Calculated properties

compound & system & functional & remark & segregation energy from a substitutional site in bulk Ru (negative if bound) [eV] \\
\hline
Ag impurity in the Σ7 (0001) twist GB of hcp Ru & replacing Ru at the most open boundary site, coverage of one solute atom per 1.33 nm² & r²SCAN & this method missed its lab check & -0.76 \\